DFT results

When SrAuSi (space group Pmma) is calculated with DFT-LDA (remark: doubtful), the electronic DOS in a window of about ±0.2 eV centered on the Fermi energy is 0.351 states/eV per atom.
We ran HSE06 hybrid DFT on SrPdH4 (space group Immm) (remark: without LO-TO splitting) and found that its maximum zone-center phonon frequency (no LO-TO splitting) is 1968 cm⁻¹.